Ba3RhC3N3 (space group P63/m), at 8 GPa; DFT-PBEsol; mean atomic volume 18.6 A^3/atom
Cd5Se4Te (space group R3m); vdW-DF3-opt1; mean atomic volume 29.7 A^3/atom